H₁₂Si₁₀₈ model of a-Si:H with 10% H, reaction Si-H + HBr → Si-Br + H2 of one molecule with one Si-H bond, typical bond of 1.5 Å, target Si with 2 H and 2 Si neighbours, departing H with 1 Si neighbours
functional: r2SCAN+rVV10
remark: a learned potential made the glass; some cells of the glass have a lower form; the molecule splits at another bond first
zero-point energy correction to the energy of reaction (from the gas-phase molecule and the empty glass, with the by-product released as free gas): -0.07 eV

bare TaC(100), etch step CCl4(g) → CCl3 (on 2 Ta) + Cl (on 1 Ta), where the CCl3 is held only through its Cl, with no bond from its C to the surface (CCl4 breaking its C-Cl bond), 1.29 nm² cell
functional: r2SCAN+rVV10
remark: a far lower form of the product probably exists
zero-point vibrational energy correction to the reaction energy, separated reactants to product: -0.04 eV

Ta(110) surface, no adsorbates or surface termination groups, reaction SiH4 → SiH3* + H* (dissociative adsorption), A = 1.23 nm² per surface cell
functional: r2SCAN+rVV10
remark: other bonds change too
zero-point vibrational energy (ZPVE) correction to the reaction energy of the product relative to the separated reactants: -0.05 eV

hydrogen-terminated InN(0001) surface, reaction SiH2(g) + H* → SiH3* (insertion in a surface bond) at a surface In atom, H coverage of 3/4 monolayer, surface supercell of 1.30 nm²
functional: r2SCAN+rVV10
remark: a structure isn't fully relaxed; the path's product lies well above the lowest
zero-point vibrational energy (ZPVE) correction to the reaction energy of the product relative to the separated reactants: 0.14 eV